HSE06 gives Mg2Zn3SSe4 in R3m (+1.6% equibiaxial strain in (10-10)) a wavenumber of the lowest-lying optical phonon at the Brillouin zone centre (negative if imaginary) of 37.34 cm^-1.